Computed values

Q: What does r²SCAN give for a Ga atom (bonded to 4 O; 2.83 Å from the defect) at interstitial H (charge -1; as H on metal; nearest metals Zn at 1.8 Å, In at 2.0 Å, Ga at 2.8 Å, Ga at 3.1 Å and In at 3.2 Å) in amorphous InGaZnO4 (remark: not checked against measurements; a learned potential made the glass; usually not the lowest form at this charge; without the cell's charged background, about 0.2 eV higher per unit of positive charge; with the core hole its sign may differ)?
A: The initial-state Ga 1s core-level shift (CLS) from the mean Ga binding energy in the defect-free film is -0.01 eV and the initial-state Ga 1s core-level shift (CLS) from the same atom's binding energy in the pristine structure is 0.18 eV.